Simulation summary

| compound | case | theory | remark | proportion of the band due to the named motion [%] |
|---|---|---|---|---|
| α-cristobalite SiO2(101) with 4.9 single silanols per nm² | band of the bend of OH bonded to Si (mixed with the Si-O stretch of OH bonded to Si; motion of the slab's own bonds; the lower in wavenumber of 2 such; 2 modes per cell) at the reacting site after the step La-O-H* + HfCl4 → La-O-HfCl3* + HCl (earlier: LaCp3 binds at O-H and loses Cp as CpH, then H2O replaces the grafted group's Cp with OH, releasing CpH (twice)), 1.6 nm² cell | r²SCAN+rVV10 | the product may have lower forms; less sure, as it couples to atoms that were held | 37 |